First-principles data

rev-vdW-DF2//r²SCAN+rVV10 predicts that the reaction MoCl5 → MoCl4* + Cl* at a full inhibitor layer of 3-hexyne (bound by hexyne + H* → C6H11*; 2.7 per nm²) on W native oxide, modeled as a-WO$_{3}$ with 4.1 OH/nm² (1.46 nm² cell) (remark: not checked against measurements; one patch of a glass that a learned potential made) has an E(adsorbed products) − E(separated reactants) of -0.73 eV.